First-principles data

Within r2SCAN, interstitial F in IrAl in Pm-3m (most stable site, F next to 2 Al and 2 Ir, F taken from HF with release of H2) (remark: not checked against measurements; the real crystal is probably full of vacancies, unlike this ideal one) is found to have a solution energy (without zero-point energy) of 4.79 eV and a solution energy (with zero-point energy) of 4.75 eV.

Within HSE06 on r²SCAN+rVV10 geometries, wurtzite AlN with Lu on 16.7% of the cation sites ((0001) film at +3% biaxial strain, one quasi-random Al40Lu8N48 cell, uniform polarization reversal through the layered hexagonal structure) is found to have a computed band gap (at the transition state) of 3.4 eV.